Relaxed structures from a DFT study of these cases:
- a 2-atom Zn cluster on α-cristobalite SiO2(101) with 2.4 OSiMe3 and 2.4 OH per nm²
- a single Zn adatom on α-cristobalite SiO2(101) with 2.4 OSiMe3 and 2.4 OH per nm²
- a 3-atom Zn cluster on α-cristobalite SiO2(101) with 2.4 OSiMe3 and 2.4 OH per nm²
- a 4-atom Zn cluster on α-cristobalite SiO2(101) with 2.4 OSiMe3 and 2.4 OH per nm²
- a 5-atom Zn cluster on α-cristobalite SiO2(101) with 2.4 OSiMe3 and 2.4 OH per nm²
- a 6-atom Zn cluster on α-cristobalite SiO2(101) with 2.4 OSiMe3 and 2.4 OH per nm²

They can include metastable forms and reference structures, such as a clean host or a free molecule. Learned potentials proposed many of the starting structures, and made any amorphous part.

A slab (C12H48O64Si36Zn5), relaxed in r2SCAN+rVV10 with the first 40 atoms held:
165
Lattice="12.8567 0 0 -2.0524 12.6918 0 0 0 30.6" pbc="T T F"
H 7.08 2.814 2
H 3.353 5.987 2
H -0.375 9.16 2
H 8.755 12.333 2
H 1.73 0.184 2.474
H 10.859 3.357 2.474
H 7.132 6.53 2.474
H 3.405 9.703 2.474
O 5.86 1.102 3.332
O 2.133 4.275 3.332
O 11.262 7.448 3.332
O 7.535 10.621 3.332
Si 6.589 2.542 3.355
Si 2.862 5.715 3.355
Si -0.866 8.888 3.355
Si 8.264 12.061 3.355
Si 2.254 0.294 3.843
O 9.266 0.518 3.774
Si 11.383 3.467 3.843
O 5.539 3.691 3.774
Si 7.656 6.64 3.843
O 1.812 6.864 3.774
Si 3.929 9.813 3.843
O 10.942 10.037 3.774
O 0 2.816 3.898
O 9.129 5.989 3.898
O 5.402 9.162 3.898
O 1.675 12.335 3.898
Si 5.232 0.017 4.345
O 2.383 1.84 4.29
Si 1.505 3.19 4.345
O 11.512 5.013 4.29
Si 10.634 6.363 4.345
O 7.785 8.186 4.29
Si 6.907 9.536 4.345
O 4.058 11.358 4.29
O 7.806 2.577 4.414
O 4.078 5.75 4.414
O 0.351 8.923 4.414
O 9.48 12.096 4.414
Si 9.103 1.723 4.833
Si 5.377 4.892 4.847
Si 1.649 8.069 4.842
O 10.411 2.67 4.866
O 6.681 5.846 4.866
O 2.957 9.016 4.865
Si 10.778 11.235 4.852
O -0.774 12.191 4.866
O 5.278 0.629 5.838
O 1.537 3.804 5.847
O 10.672 7 5.83
O 6.928 10.15 5.847
O 8.878 1.122 6.307
O 5.182 4.296 6.334
O 1.431 7.491 6.329
O 10.586 10.637 6.341
O 9.604 5.07 7.214
Si 4.848 0.181 7.326
O 0.499 1.879 7.273
Si 1.132 3.365 7.349
Si 10.251 6.549 7.322
O 5.88 8.225 7.27
Si 6.511 9.711 7.346
O 2.137 11.397 7.255
O 11.099 0.58 7.633
Si 9.601 1.163 7.744
O 7.373 3.766 7.735
O 3.632 6.943 7.674
Si 5.861 4.322 7.801
Si 2.131 7.521 7.782
O -0.107 10.099 7.782
Si -1.617 10.665 7.821
O 3.734 1.202 7.892
O 9.147 7.567 7.913
O 0.02 4.365 7.962
O 5.403 10.72 7.956
O 6.124 0.236 8.309
Si 12.554 0.886 8.267
O 9.693 2.674 8.318
O 2.415 3.415 8.327
Si 8.875 4.066 8.256
O 11.541 6.585 8.286
Si 5.101 7.228 8.282
O 7.785 9.764 8.33
Si 1.389 10.421 8.314
O 5.908 5.832 8.39
O 2.195 9.021 8.395
O -1.553 12.182 8.393
O 8.738 0.238 8.73
O 4.998 3.374 8.775
O 1.279 6.573 8.758
O 10.352 9.75 8.811
Si 3.641 2.499 8.854
Si -0.084 5.711 8.86
Si 9.002 8.857 8.885
Si 5.326 12.066 8.857
O 12.464 1.49 9.772
O 8.927 4.667 9.759
O 5.05 7.829 9.787
O 1.406 11.065 9.805
H 12.092 2.368 9.9
H 4.65 8.693 9.924
H 1.188 11.997 9.911
H 8.414 5.456 9.955
O 3.401 1.983 10.357
O -0.305 5.342 10.407
O 8.724 8.368 10.381
O 5.152 11.721 10.414
H -0.04 8.45 10.501
H 7.736 2.17 10.615
H 11.114 8.104 10.834
H 6.044 1.782 10.937
H 3.809 4.982 11.094
H 9.938 0.349 11.229
C -0.736 8.05 11.245
C 7.053 1.731 11.349
H 6.798 6.071 11.251
H 6.371 9.881 11.312
H 0.911 3.557 11.428
Zn -1.642 11.657 11.533
H 5.218 4.059 11.619
H 2.197 6.798 11.611
Si 5.5 12.671 11.749
C 4.172 4.277 11.847
Si -0.227 6.335 11.754
Si 3.202 2.687 11.861
Si 8.04 8.117 11.873
H 8.343 5.613 12.018
C 7.525 6.334 12.027
H 0.888 1.92 12.09
H -0.687 8.714 12.116
C 6.529 9.172 12.125
C 7.335 12.658 12.091
H 7.092 2.367 12.238
C 1.381 2.894 12.156
H 5.634 8.553 12.204
H 7.725 11.667 12.327
C 1.511 6.468 12.396
H 10.483 5.492 12.652
H 4.139 4.784 12.814
H 1.893 5.54 12.818
H 9.61 0.62 12.939
H 3.459 11.86 12.85
H 3.468 0.514 13.01
C 11.512 5.549 13.013
H 7.003 6.214 12.982
H 9.634 9.599 13.044
C 3.864 1.525 13.147
H 4.951 1.464 13.145
H 6.629 9.741 13.051
C 4.508 11.943 13.141
H 1.195 3.295 13.156
H 11.846 4.529 13.218
H 1.526 7.228 13.185
H 10.171 7.924 13.167
C 9.292 8.566 13.173
H 4.859 10.941 13.388
Zn -0.329 10.956 13.658
H 11.516 6.098 13.958
H 4.556 12.55 14.049
H 3.549 1.857 14.14
H 8.834 8.499 14.164
Zn 1.808 9.932 14.661
Zn -0.479 9.184 15.505
Zn 0.407 11.51 16.062

A slab (C12H48O64Si36Zn5), relaxed in r2SCAN+rVV10 with the first 40 atoms held:
165
Lattice="12.8567 0 0 -2.0524 12.6918 0 0 0 30.6" pbc="T T F"
H 7.08 2.814 2
H 3.353 5.987 2
H -0.375 9.16 2
H 8.755 12.333 2
H 1.73 0.184 2.474
H 10.859 3.357 2.474
H 7.132 6.53 2.474
H 3.405 9.703 2.474
O 5.86 1.102 3.332
O 2.133 4.275 3.332
O 11.262 7.448 3.332
O 7.535 10.621 3.332
Si 6.589 2.542 3.355
Si 2.862 5.715 3.355
Si -0.866 8.888 3.355
Si 8.264 12.061 3.355
Si 2.254 0.294 3.843
O 9.266 0.518 3.774
Si 11.383 3.467 3.843
O 5.539 3.691 3.774
Si 7.656 6.64 3.843
O 1.812 6.864 3.774
Si 3.929 9.813 3.843
O 10.942 10.037 3.774
O 0 2.816 3.898
O 9.129 5.989 3.898
O 5.402 9.162 3.898
O 1.675 12.335 3.898
Si 5.232 0.017 4.345
O 2.383 1.84 4.29
Si 1.505 3.19 4.345
O 11.512 5.013 4.29
Si 10.634 6.363 4.345
O 7.785 8.186 4.29
Si 6.907 9.536 4.345
O 4.058 11.358 4.29
O 7.806 2.577 4.414
O 4.078 5.75 4.414
O 0.351 8.923 4.414
O 9.48 12.096 4.414
Si 9.104 1.723 4.834
Si 5.377 4.892 4.847
Si 1.649 8.068 4.842
O 10.411 2.671 4.866
O 6.681 5.845 4.866
O 2.957 9.016 4.866
Si 10.778 11.235 4.855
O -0.774 12.19 4.866
O 5.272 0.628 5.84
O 1.539 3.805 5.847
O 10.673 7.004 5.828
O 6.923 10.151 5.847
O 8.882 1.124 6.308
O 5.181 4.294 6.332
O 1.431 7.486 6.327
O 10.592 10.636 6.344
O 9.601 5.068 7.202
Si 4.843 0.179 7.329
O 0.504 1.874 7.271
Si 1.134 3.36 7.348
Si 10.247 6.548 7.316
O 5.87 8.226 7.268
Si 6.503 9.712 7.345
O 2.132 11.394 7.261
O 11.102 0.582 7.643
Si 9.605 1.166 7.746
O 7.376 3.762 7.73
O 3.63 6.927 7.681
Si 5.864 4.319 7.796
Si 2.131 7.512 7.78
O -0.108 10.096 7.801
Si -1.618 10.666 7.829
O 3.731 1.198 7.901
O 9.143 7.563 7.914
O 0.02 4.36 7.959
O 5.4 10.721 7.964
O 6.121 0.238 8.31
Si 12.56 0.887 8.275
O 9.692 2.676 8.324
O 2.415 3.416 8.328
Si 8.876 4.068 8.251
O 11.534 6.579 8.284
Si 5.102 7.221 8.279
O 7.778 9.761 8.329
Si 1.393 10.411 8.319
O 5.914 5.829 8.386
O 2.2 9.011 8.394
O -1.551 12.182 8.398
O 8.739 0.242 8.73
O 5.003 3.373 8.771
O 1.274 6.571 8.76
O 10.347 9.748 8.812
Si 3.643 2.502 8.854
Si -0.088 5.706 8.854
Si 8.997 8.857 8.881
Si 5.325 12.073 8.857
O 8.923 4.684 9.75
O 12.472 1.508 9.772
O 5.052 7.818 9.787
O 1.431 11.043 9.817
H 12.095 2.386 9.886
H 8.439 5.496 9.924
H 4.66 8.685 9.925
H 1.131 11.951 9.939
O 3.411 2.003 10.365
O -0.312 5.332 10.401
O 8.708 8.361 10.375
O 5.154 11.737 10.419
H -0.124 8.442 10.468
H 7.77 2.179 10.569
H 11.047 8.032 10.797
H 6.084 1.819 10.945
H 3.778 5.036 11.007
H 9.981 0.326 11.191
C -0.805 8.025 11.215
C 7.105 1.76 11.328
H 6.79 6.07 11.284
H 6.356 9.879 11.297
H 0.904 3.563 11.428
H 5.209 4.144 11.528
H 2.163 6.862 11.581
Si 7.59 0.006 11.738
Si -0.246 6.331 11.741
Si 3.219 2.752 11.847
C 4.165 4.356 11.771
Zn -1.464 11.686 11.755
Si 8.032 8.125 11.872
H 8.351 5.625 12.017
C 7.529 6.341 12.044
H 0.928 1.94 12.118
H -0.798 8.705 12.073
C 6.517 9.177 12.115
C 7.374 12.657 12.061
H 7.176 2.406 12.207
C 1.399 2.927 12.163
H 5.625 8.554 12.2
H 7.747 11.662 12.307
C 1.496 6.498 12.367
H 4.146 4.889 12.725
H 10.484 5.469 12.66
H 1.906 5.569 12.76
H 9.668 0.626 12.899
H 3.494 11.988 12.903
C 11.514 5.537 13.014
H 7.031 6.222 13.011
H 9.643 9.616 13.002
H 6.615 9.754 13.036
H 3.519 0.644 13.105
H 5.009 1.596 13.14
C 3.923 1.66 13.172
H 1.215 3.341 13.158
H 11.859 4.522 13.224
H 1.507 7.236 13.175
H 10.152 7.938 13.192
C 9.283 8.594 13.166
Zn 0.995 10.476 13.208
C 4.556 12.012 13.158
H 4.856 10.991 13.397
H 11.518 6.094 13.954
H 4.664 12.617 14.061
H 3.637 2.049 14.154
H 8.815 8.568 14.154
Zn -0.98 11.366 14.504
Zn 0.079 9.12 15.279
Zn 1.371 11.306 15.703

A slab (C12H48O64Si36Zn5), relaxed in r2SCAN+rVV10 with the first 40 atoms held:
165
Lattice="12.8567 0 0 -2.0524 12.6918 0 0 0 30.6" pbc="T T F"
H 7.08 2.814 2
H 3.353 5.987 2
H -0.375 9.16 2
H 8.755 12.333 2
H 1.73 0.184 2.474
H 10.859 3.357 2.474
H 7.132 6.53 2.474
H 3.405 9.703 2.474
O 5.86 1.102 3.332
O 2.133 4.275 3.332
O 11.262 7.448 3.332
O 7.535 10.621 3.332
Si 6.589 2.542 3.355
Si 2.862 5.715 3.355
Si -0.866 8.888 3.355
Si 8.264 12.061 3.355
Si 2.254 0.294 3.843
O 9.266 0.518 3.774
Si 11.383 3.467 3.843
O 5.539 3.691 3.774
Si 7.656 6.64 3.843
O 1.812 6.864 3.774
Si 3.929 9.813 3.843
O 10.942 10.037 3.774
O 0 2.816 3.898
O 9.129 5.989 3.898
O 5.402 9.162 3.898
O 1.675 12.335 3.898
Si 5.232 0.017 4.345
O 2.383 1.84 4.29
Si 1.505 3.19 4.345
O 11.512 5.013 4.29
Si 10.634 6.363 4.345
O 7.785 8.186 4.29
Si 6.907 9.536 4.345
O 4.058 11.358 4.29
O 7.806 2.577 4.414
O 4.078 5.75 4.414
O 0.351 8.923 4.414
O 9.48 12.096 4.414
Si 9.103 1.721 4.837
Si 5.376 4.891 4.848
Si 1.648 8.069 4.839
O 10.41 2.671 4.867
O 6.681 5.845 4.867
O 2.958 9.015 4.867
Si 10.778 11.235 4.854
O -0.774 12.191 4.866
O 5.283 0.638 5.835
O 1.517 3.805 5.85
O 10.674 7 5.828
O 6.942 10.152 5.844
O 8.881 1.118 6.312
O 5.18 4.294 6.335
O 1.427 7.487 6.324
O 10.59 10.641 6.344
O 9.606 5.081 7.237
O 2.129 11.411 7.236
Si 4.842 0.193 7.321
O 0.477 1.899 7.303
Si 10.249 6.564 7.322
O 5.886 8.232 7.269
Si 6.514 9.721 7.34
Si 1.116 3.382 7.36
O 11.095 0.567 7.655
O 7.376 3.765 7.731
O 3.64 6.938 7.653
Si 9.601 1.161 7.754
Si 5.865 4.324 7.799
Si 2.144 7.529 7.768
O -0.1 10.1 7.781
Si -1.608 10.676 7.824
O 3.732 1.223 7.879
O 9.142 7.587 7.898
O 5.402 10.74 7.923
O 0.022 4.393 7.993
O 6.113 0.247 8.312
Si 12.55 0.885 8.293
O 9.697 2.675 8.319
O 2.414 3.438 8.322
Si 8.875 4.065 8.266
O 11.539 6.617 8.286
Si 5.105 7.229 8.271
O 7.778 9.778 8.339
Si 1.399 10.426 8.3
O 5.915 5.835 8.387
O 2.222 9.034 8.366
O -1.537 12.191 8.395
O 8.725 0.255 8.752
Si 3.636 2.517 8.844
O 5 3.386 8.786
O 1.29 6.602 8.763
O 10.355 9.764 8.811
Si 5.317 12.07 8.845
Si -0.082 5.753 8.869
Si 9.007 8.874 8.875
O 12.446 1.481 9.798
O 8.903 4.649 9.777
O 5.027 7.827 9.777
O 1.435 11.061 9.793
H 12.053 2.351 9.917
H 4.652 8.705 9.901
H 1.061 11.939 9.923
H 8.429 5.465 9.961
O 3.384 1.998 10.345
O -0.307 5.435 10.429
O 8.737 8.369 10.367
O 5.129 11.665 10.387
H 0.058 8.534 10.462
H 7.616 2.106 10.783
H 11.215 8.243 10.835
H 5.907 1.683 10.948
H 3.914 4.949 11.154
C -0.63 8.173 11.232
C 6.882 1.618 11.433
H 0.934 3.66 11.383
H 6.918 6.042 11.419
H 6.393 9.881 11.361
H 9.79 0.307 11.473
H 2.29 6.81 11.508
H 5.262 3.969 11.738
Si -0.151 6.452 11.75
Si 5.335 12.549 11.79
Si 3.167 2.668 11.856
C 4.211 4.216 11.909
Si 8.111 8.157 11.885
H 0.816 2.022 12.03
H 8.547 5.67 12.042
C 1.356 2.969 12.112
C 7.702 6.356 12.117
H 5.672 8.442 12.079
H -0.55 8.865 12.074
C 6.533 9.112 12.12
C 1.618 6.534 12.325
C 7.131 12.593 12.287
H 6.842 2.203 12.36
H 7.54 11.621 12.564
H 3.219 11.657 12.672
H 1.967 5.598 12.758
H 10.579 5.685 12.765
H 4.133 4.716 12.884
H 9.656 9.778 12.928
H 3.236 0.47 12.983
C 4.246 11.707 13.038
H 9.301 0.569 13.147
H 4.795 1.281 13.145
C 3.718 1.439 13.136
H 1.177 3.373 13.113
C 11.625 5.717 13.074
H 7.28 6.235 13.122
H 1.703 7.306 13.095
H 10.266 8.137 13.143
C 9.363 8.744 13.13
H 6.536 9.596 13.099
H 4.585 10.684 13.209
H 11.938 4.691 13.281
H 11.687 6.28 14.008
H 4.24 12.223 14.002
H 3.426 1.795 14.129
H 8.921 8.712 14.129
Zn 8.281 3.5 14.456
Zn 4.73 6.74 14.787
Zn 5.827 4.324 15.081
Zn 3.204 4.633 15.533
Zn 6.541 1.854 15.768

A slab (C12H48O64Si36Zn5), relaxed in r2SCAN+rVV10 with the first 40 atoms held:
165
Lattice="12.8567 0 0 -2.0524 12.6918 0 0 0 30.6" pbc="T T F"
H 7.08 2.814 2
H 3.353 5.987 2
H -0.375 9.16 2
H 8.755 12.333 2
H 1.73 0.184 2.474
H 10.859 3.357 2.474
H 7.132 6.53 2.474
H 3.405 9.703 2.474
O 5.86 1.102 3.332
O 2.133 4.275 3.332
O 11.262 7.448 3.332
O 7.535 10.621 3.332
Si 6.589 2.542 3.355
Si 2.862 5.715 3.355
Si -0.866 8.888 3.355
Si 8.264 12.061 3.355
Si 2.254 0.294 3.843
O 9.266 0.518 3.774
Si 11.383 3.467 3.843
O 5.539 3.691 3.774
Si 7.656 6.64 3.843
O 1.812 6.864 3.774
Si 3.929 9.813 3.843
O 10.942 10.037 3.774
O 0 2.816 3.898
O 9.129 5.989 3.898
O 5.402 9.162 3.898
O 1.675 12.335 3.898
Si 5.232 0.017 4.345
O 2.383 1.84 4.29
Si 1.505 3.19 4.345
O 11.512 5.013 4.29
Si 10.634 6.363 4.345
O 7.785 8.186 4.29
Si 6.907 9.536 4.345
O 4.058 11.358 4.29
O 7.806 2.577 4.414
O 4.078 5.75 4.414
O 0.351 8.923 4.414
O 9.48 12.096 4.414
Si 9.103 1.723 4.833
Si 5.377 4.892 4.847
Si 1.649 8.069 4.841
O 10.41 2.67 4.865
O 6.681 5.845 4.864
O 2.956 9.016 4.864
Si 10.778 11.235 4.852
O -0.774 12.19 4.865
O 5.278 0.629 5.838
O 1.533 3.804 5.847
O 10.671 7 5.829
O 6.929 10.15 5.847
O 8.877 1.122 6.306
O 5.182 4.296 6.334
O 1.431 7.491 6.328
O 10.586 10.637 6.341
O 9.604 5.071 7.218
Si 4.848 0.183 7.326
O 0.497 1.882 7.278
Si 1.131 3.367 7.35
Si 10.251 6.551 7.321
O 5.881 8.226 7.271
Si 6.512 9.711 7.345
O 2.135 11.399 7.256
O 11.099 0.579 7.634
Si 9.601 1.163 7.742
O 7.373 3.767 7.737
O 3.632 6.943 7.675
Si 5.861 4.322 7.8
Si 2.131 7.521 7.78
O -0.107 10.099 7.783
Si -1.617 10.666 7.82
O 3.735 1.205 7.89
O 9.148 7.568 7.915
O 0.021 4.367 7.966
O 5.404 10.721 7.954
O 6.123 0.236 8.31
Si 12.553 0.886 8.268
O 9.694 2.673 8.318
O 2.415 3.418 8.326
Si 8.875 4.064 8.258
O 11.54 6.588 8.286
Si 5.102 7.227 8.28
O 7.784 9.764 8.332
Si 1.389 10.421 8.313
O 5.908 5.832 8.392
O 2.195 9.02 8.395
O -1.553 12.182 8.394
O 8.739 0.241 8.731
O 4.998 3.377 8.778
O 1.28 6.576 8.759
O 10.353 9.752 8.811
Si 3.64 2.502 8.852
Si -0.084 5.716 8.86
Si 9.003 8.859 8.884
Si 5.327 12.068 8.854
O 12.459 1.486 9.774
O 8.925 4.662 9.761
O 5.048 7.826 9.787
O 1.406 11.061 9.805
H 12.086 2.364 9.902
H 4.649 8.691 9.922
H 1.171 11.989 9.913
H 8.409 5.449 9.96
O 3.398 1.986 10.353
O -0.306 5.351 10.407
O 8.725 8.371 10.38
O 5.154 11.72 10.41
H -0.02 8.457 10.498
H 7.732 2.17 10.625
H 11.132 8.128 10.836
H 6.041 1.776 10.94
H 3.82 4.976 11.12
H 9.937 0.346 11.232
C -0.717 8.065 11.244
H 6.802 6.066 11.258
H 6.369 9.877 11.314
C 7.049 1.726 11.354
H 0.913 3.56 11.425
H 5.222 4.04 11.642
H 2.206 6.797 11.615
Zn -1.688 11.667 11.554
Si 5.498 12.666 11.749
Si -0.22 6.346 11.753
Si 3.197 2.677 11.862
C 4.177 4.262 11.868
Si 8.042 8.116 11.872
H 8.354 5.613 12.014
C 7.534 6.332 12.029
H 0.878 1.922 12.083
H -0.658 8.728 12.115
C 6.527 9.166 12.124
C 7.332 12.654 12.094
H 7.082 2.357 12.247
C 1.377 2.893 12.153
H 5.634 8.544 12.199
H 7.721 11.663 12.329
C 1.519 6.462 12.396
H 10.485 5.516 12.65
H 4.142 4.759 12.84
H 1.894 5.527 12.808
H 3.457 11.846 12.838
H 9.605 0.616 12.943
H 3.451 0.489 12.981
C 11.513 5.566 13.011
H 7.02 6.212 12.988
H 4.933 1.434 13.142
C 3.847 1.497 13.137
H 9.615 9.613 13.05
H 6.624 9.73 13.053
C 4.504 11.932 13.136
H 1.19 3.292 13.153
H 11.841 4.545 13.217
H 1.539 7.212 13.194
H 10.185 7.948 13.153
C 9.293 8.573 13.17
H 4.856 10.93 13.382
Zn -0.388 10.971 13.696
H 11.52 6.117 13.956
H 4.544 12.536 14.045
H 3.524 1.812 14.133
H 8.842 8.486 14.163
Zn 1.794 9.96 14.609
Zn -0.457 9.153 15.517
Zn 0.414 11.485 16.097

A slab (C12H48O64Si36Zn5), relaxed in r2SCAN+rVV10 with the first 40 atoms held:
165
Lattice="12.8567 0 0 -2.0524 12.6918 0 0 0 30.6" pbc="T T F"
H 7.08 2.814 2
H 3.353 5.987 2
H -0.375 9.16 2
H 8.755 12.333 2
H 1.73 0.184 2.474
H 10.859 3.357 2.474
H 7.132 6.53 2.474
H 3.405 9.703 2.474
O 5.86 1.102 3.332
O 2.133 4.275 3.332
O 11.262 7.448 3.332
O 7.535 10.621 3.332
Si 6.589 2.542 3.355
Si 2.862 5.715 3.355
Si -0.866 8.888 3.355
Si 8.264 12.061 3.355
Si 2.254 0.294 3.843
O 9.266 0.518 3.774
Si 11.383 3.467 3.843
O 5.539 3.691 3.774
Si 7.656 6.64 3.843
O 1.812 6.864 3.774
Si 3.929 9.813 3.843
O 10.942 10.037 3.774
O 0 2.816 3.898
O 9.129 5.989 3.898
O 5.402 9.162 3.898
O 1.675 12.335 3.898
Si 5.232 0.017 4.345
O 2.383 1.84 4.29
Si 1.505 3.19 4.345
O 11.512 5.013 4.29
Si 10.634 6.363 4.345
O 7.785 8.186 4.29
Si 6.907 9.536 4.345
O 4.058 11.358 4.29
O 7.806 2.577 4.414
O 4.078 5.75 4.414
O 0.351 8.923 4.414
O 9.48 12.096 4.414
Si 9.103 1.722 4.834
Si 5.377 4.891 4.849
Si 1.649 8.069 4.842
O 10.411 2.671 4.867
O 6.682 5.845 4.867
O 2.957 9.016 4.866
Si 10.778 11.235 4.854
O -0.774 12.19 4.867
O 5.28 0.632 5.838
O 1.533 3.806 5.847
O 10.673 7.002 5.829
O 6.932 10.152 5.846
O 8.877 1.119 6.307
O 5.184 4.294 6.336
O 1.43 7.489 6.328
O 10.586 10.637 6.343
O 9.598 5.076 7.216
Si 4.844 0.189 7.326
O 0.493 1.887 7.282
Si 10.246 6.555 7.321
O 5.876 8.232 7.27
Si 6.509 9.717 7.345
O 2.13 11.407 7.257
Si 1.126 3.373 7.351
O 11.098 0.575 7.639
Si 9.602 1.164 7.743
O 7.373 3.764 7.746
O 3.631 6.94 7.68
Si 5.862 4.325 7.803
Si 2.132 7.524 7.781
O -0.107 10.099 7.79
Si -1.617 10.667 7.824
O 3.733 1.218 7.885
O 9.142 7.575 7.909
O 5.402 10.731 7.95
O 0.016 4.376 7.965
O 6.117 0.245 8.314
Si 12.552 0.886 8.272
O 9.699 2.676 8.313
O 2.409 3.427 8.329
Si 8.878 4.066 8.259
O 11.533 6.595 8.289
Si 5.102 7.229 8.281
O 7.778 9.769 8.338
Si 1.39 10.423 8.316
O 5.913 5.836 8.388
O 2.2 9.025 8.39
O -1.551 12.184 8.396
O 8.735 0.25 8.737
O 4.995 3.387 8.785
O 1.276 6.584 8.764
O 10.35 9.756 8.815
Si 3.637 2.511 8.852
Si -0.088 5.723 8.861
Si 9 8.863 8.884
Si 5.323 12.075 8.854
O 12.456 1.485 9.779
O 8.935 4.662 9.765
O 5.051 7.827 9.788
O 1.413 11.059 9.81
H 12.086 2.364 9.909
H 4.649 8.691 9.928
H 1.163 11.982 9.928
H 8.422 5.448 9.972
O 3.391 1.987 10.351
O -0.311 5.357 10.409
O 8.725 8.368 10.38
O 5.149 11.719 10.41
H -0.023 8.459 10.501
H 7.72 2.174 10.642
H 11.13 8.14 10.851
H 6.03 1.77 10.951
H 9.929 0.369 11.238
H 3.831 4.965 11.16
H 6.794 6.061 11.233
C -0.716 8.07 11.252
H 6.37 9.874 11.307
C 7.038 1.721 11.367
H 0.911 3.564 11.429
H 2.205 6.793 11.617
Zn -1.745 11.68 11.577
H 5.224 4.018 11.684
Si -0.223 6.348 11.757
Si 5.494 12.661 11.752
Si 3.189 2.661 11.867
C 4.177 4.24 11.901
Si 8.036 8.107 11.868
H 8.331 5.602 12.017
C 7.515 6.325 12.015
H 0.864 1.921 12.075
H -0.647 8.734 12.12
C 6.529 9.167 12.12
C 7.329 12.654 12.093
C 1.369 2.888 12.153
H 5.632 8.552 12.206
H 7.066 2.345 12.265
H 7.724 11.66 12.305
C 1.518 6.456 12.397
H 10.482 5.514 12.65
H 1.89 5.517 12.801
H 3.459 11.823 12.836
H 3.432 0.45 12.942
H 4.132 4.724 12.879
H 9.601 0.598 12.956
C 11.51 5.564 13.012
H 6.985 6.21 12.965
H 6.636 9.738 13.044
H 4.909 1.395 13.143
C 3.823 1.456 13.126
H 9.6 9.591 13.073
C 4.504 11.92 13.139
H 1.182 3.281 13.156
H 11.839 4.542 13.214
H 1.543 7.2 13.201
H 10.178 7.929 13.15
C 9.284 8.548 13.174
H 4.865 10.922 13.39
Zn -0.48 10.983 13.751
H 11.515 6.11 13.959
H 4.535 12.528 14.045
H 3.488 1.747 14.125
H 8.83 8.442 14.164
Zn 1.77 10.012 14.55
Zn -0.425 9.1 15.52
Zn 0.394 11.443 16.15
